MgY2N (P63/mmc, #194) by DFT-r2SCAN → width of the energy range where the principal components of Re ε differ in sign 0.00 eV, avg. Im ε_inter for λ from 800 to 2500 nm 39
LaZn6Ga2 (P4/mmm) by DFT-r2SCAN → width of the energy range where the principal components of Re ε differ in sign 0.00 eV, avg. Im ε_inter for λ from 800 to 2500 nm 44
In2Ga5Al (P-1) by DFT-r2SCAN → width of the energy range where the principal components of Re ε differ in sign 0.00 eV, avg. Im ε_inter for λ from 800 to 2500 nm 63
In2AuLa (I4/mmm, #139) by DFT-r2SCAN → width of the energy range where the principal components of Re ε differ in sign 0.00 eV, avg. Im ε_inter for λ from 800 to 2500 nm 60
InNb3Ti (C2/m, #12) by DFT-r2SCAN → width of the energy range where the principal components of Re ε differ in sign 0.00 eV, avg. Im ε_inter for λ from 800 to 2500 nm 52
AgPtY2 (Pmc21, #26) by DFT-r2SCAN → width of the energy range where the principal components of Re ε differ in sign 0.00 eV, avg. Im ε_inter for λ from 800 to 2500 nm 40
GaZnScGe (Pmmm, #47) by DFT-r2SCAN → width of the energy range where the principal components of Re ε differ in sign 0.00 eV, avg. Im ε_inter for λ from 800 to 2500 nm 33
Ho2Te5 (Cmcm, #63) by r²SCAN+rVV10 → width of the energy range where the principal components of Re ε differ in sign 1.78 eV, avg. Im ε_inter for λ from 800 to 2500 nm 11
NbTa2C3 (Immm, #71) by DFT-r2SCAN → width of the energy range where the principal components of Re ε differ in sign 0.00 eV, avg. Im ε_inter for λ from 800 to 2500 nm 23
ordered Zr0.1875Ti0.8125 (Amm2, #38) by DFT-r2SCAN → width of the energy range where the principal components of Re ε differ in sign 0.00 eV, avg. Im ε_inter for λ from 800 to 2500 nm 44
Sr2PdAu4Ga3 (P-4m2) by DFT-r2SCAN → width of the energy range where the principal components of Re ε differ in sign 0.00 eV, avg. Im ε_inter for λ from 800 to 2500 nm 34
ZnMg5Ca6 (Cmmm, #65) by DFT-r2SCAN → width of the energy range where the principal components of Re ε differ in sign 0.00 eV, avg. Im ε_inter for λ from 800 to 2500 nm 8.1
Al4GaMg (Cmmm, #65) by DFT-r2SCAN → width of the energy range where the principal components of Re ε differ in sign 0.00 eV, avg. Im ε_inter for λ from 800 to 2500 nm 74
ZnNi2FeC (P4/mmm, #123) by DFT-r2SCAN → width of the energy range where the principal components of Re ε differ in sign 0.00 eV, avg. Im ε_inter for λ from 800 to 2500 nm 35
SrAu2In2 (Pnma) by DFT-r2SCAN → width of the energy range where the principal components of Re ε differ in sign 0.00 eV, avg. Im ε_inter for λ from 800 to 2500 nm 47
ZnAg2Ca (Pnma, #62) by DFT-r2SCAN → width of the energy range where the principal components of Re ε differ in sign 0.00 eV, avg. Im ε_inter for λ from 800 to 2500 nm 37